Simulation summary

CuPd (space group Pmmn), same cell size and shape as PdAg
functional: MACE-MPA-0 (machine-learned potential)
K$_{0}$: 46 GPa